PBEsol run on α-cristobalite SiO2(101) surface with 4.9 single silanol groups per nm², band of the Mo-O stretch of O bonded to Mo (one mode per cell) at the reacting site after the step O-MoOCl3* + H2O → O-MoOCl2(OH)* + HCl (earlier: MoOCl4 binds at O-H and loses Cl as HCl), 1.6 nm² surface cell (remark: not checked against measurements; the product may have lower forms; rough, from few k-points) finished: infrared intensity (per cell, summed over both in-plane directions) = 130 km/mol
r²SCAN+rVV10 run on Ru(0001), with a quarter layer of O in hcp hollows (2×2), band of the umbrella of CH3 bonded to Si (3 modes per cell) at the reacting site after the step SiMe3(NMe2) → SiMe3* + NMe2*, 1.0 nm² cell (remark: not checked against measurements; the product may have lower forms) finished: infrared intensity (per cell, field normal to the surface) = 5.0 km/mol
r²SCAN+rVV10 run on β-Si3N4(0001) with 6.0 NH2 and 6.0 NH per nm², band of the symmetric N-H stretch of weakly hydrogen-bonded NH2 bonded to Hf and Si (the higher in wavenumber of 2 such; one mode per cell) at the reacting site before the step N-HfCl(NH2)2* + NH3 → N-Hf(NH2)3* + HCl (earlier: HfCl4 binds at N-H and loses Cl as HCl, then NH3 replaces the grafted group's Cl with NH2, releasing HCl (twice)), 1.5 nm² cell (remark: not checked against measurements) finished: infrared intensity (per cell, field normal to the surface) = 0.2 km/mol
PBEsol run on otherwise H-covered Si(001)-2×1, band of the symmetric Si-H stretch of SiH3 bonded to Ge (one mode per cell) at the reacting site after the step SiH3CH3(g) → SiH3* + CH3* (at the two atoms of one dimer (bare Si and bare Ge)), 2.4 nm² cell (remark: not checked against measurements; the product may have lower forms) finished: infrared intensity (per cell, field normal to the surface) = 24 km/mol
PBEsol run on bare α-Al2O3(0001), band of the Al-O stretch of O bonded to three Al and Hf (mixed with the motion of the slab's own bonds; antisymmetric Al-O stretch of O bonded to two Al and Hf; one mode per cell) at the reacting site before the step HfCl3* → HfCl2* + Cl* (earlier: HfCl4 dissociates at its bond to Cl), 1.4 nm² cell (remark: not checked against measurements; other bonds also changed, which the equation doesn't show; less sure, as it couples to atoms that were held) finished: infrared intensity (per cell, field normal to the surface) = 21 km/mol
r²SCAN+rVV10 run on amorphous InGaZnO4 with 6.9 OH per nm², band of the O-H stretch of weakly hydrogen-bonded OH bonded to Ga (one mode per cell) at the reacting site before the step O-H* + O-SiH2(NHtBu)* → (O)2SiH2* + tBuNH2 (earlier: SiH2(NHtBu)2 binds at O-H and loses NHtBu as tBuNH2), 1.2 nm² cell (remark: not checked against measurements; one small patch, and a learned potential made the glass) finished: infrared intensity (per cell, field normal to the surface) = 17 km/mol
rev-vdW-DF2 run on clean (110) surface of molybdenum, band of the C-C stretch of CH2 bonded to C and two Mo (mixed with the wag of CH2 bonded to C and two Mo; one mode per cell) at the reacting site after the step Et* → CH2=CH2* + H* (earlier: Et is adsorbed alone), 1.1 nm² surface cell (remark: not checked against measurements; the product may have lower forms) finished: infrared intensity (per cell, field normal to the surface) = 0.5 km/mol
PBEsol run on clean (111) surface of iridium, band of the C-H stretch of CH3 bonded to N (mixed with the antisymmetric C-H stretch of CH3 bonded to N; the higher in wavenumber of 2 such; 3 modes per cell) at the reacting site after the step Ti(NMe2)4 → Ti(NMe2)3* + NMe2*, 1.0 nm² surface cell (remark: not checked against measurements; the product may have lower forms) finished: infrared intensity (per cell, field normal to the surface) = 29 km/mol
r²SCAN+rVV10 run on clean (111) surface of copper, band of the C-O stretch of CO bonded to Mo (the lower in wavenumber of 2 such; 4 modes per cell) at the reacting site after the step Mo(CO)6 → Mo(CO)5* + CO*, 0.9 nm² surface cell (remark: not checked against measurements; the product may have lower forms) finished: infrared intensity (per cell, field normal to the surface) = 5.7 km/mol